Calculated properties

TaMnAl2 in P4/mmm (with the lattice vectors of VMnAl2) was studied in PBEsol+SOC, where its magnetic moment per atom equals 0.49 μB per atom.
Within rVV10, C4H4I2ZnN2 in Imma (pressure: 3 GPa) is found to have an effective mass of electrons of 0.99 m0.
Ti3SeTe5 in P3m1 ([1-100], [11-20] shear strain component = +4.5%) was studied in HSE06+D3(BJ), where its DOS within ~0.2 eV of EF equals 0.249 states/eV per atom.
PtPdCuGa in P4mm was studied in r²SCAN+SOC, where its DOS within ~0.2 eV of EF equals 0.269 states/eV per atom and its average Fermi velocity equals 8.659 10⁵ m/s.